Simulation summary

| Crystal | Case | Theory | Result |
|---|---|---|---|
| bare W(110) | trichloro(cyclopentadienyl)hafnium adsorbed on a full inhibitor layer of aniline (bound by aniline → C6H6N* + ½ H2; 2.7 per nm²), 1.48 nm² cell | r2SCAN+rVV10 | d(H_mol···C_inh), shortest 2.40 angstrom; h(Hf) of the precursor above the uppermost heavy atom of the unperturbed layer 1.3 angstrom; net QTAIM (Bader) charge of the adsorbed species -0.01 e |
| TiN (100), bare | bis(ethylcyclopentadienyl)ruthenium adsorbed on a full inhibitor layer of imidazole (bound by imidazole → C3H3N2* + ½ H2; 3.9 per nm²), lateral cell area: 1.78 nm² | r2SCAN+rVV10 | d(H_mol···C_inh), shortest 2.52 angstrom; h(Ru) of the precursor above the uppermost heavy atom of the unperturbed layer 2.1 angstrom; net QTAIM (Bader) charge of the adsorbed species 0.19 e |
| pristine Cu(111) | (1-ethyl-1,4-cyclohexadiene)(ethylbenzene)ruthenium adsorbed on a full inhibitor layer of pyridine (bound by pyridine → C5H4N* + ½ H2; 4.7 per nm²), lateral cell area: 1.48 nm² | r2SCAN+rVV10 | d(H_mol···C_inh), shortest 2.61 angstrom; h(Ru) of the precursor above the uppermost heavy atom of the unperturbed layer 3.9 angstrom; net QTAIM (Bader) charge of the adsorbed species 0.00 e |